DFT results

compound, space group, functional, result
C2HCsN8, Pc, r2SCAN+rVV10, electron effective mass along [100] 2.9 m₀; electron effective mass along [010] 6.9 m₀
C14H16N2O2, C2/c, r2SCAN+rVV10, V/N 8.7 Å^3/atom
Pt5SiSb, P4/mmm, r2SCAN meta-GGA, "abs. cross section per particle volume (small sphere in water, 400–700 nm) 11 μm²/μm³; abs. cross section per particle volume (small sphere in water, 700–1350 nm) 3.5 μm²/μm³"
intermetallic Ca2Pd5Au4, Fmmm, r2SCAN meta-GGA, electronic DOS at the Fermi energy 0.41 per eV per atom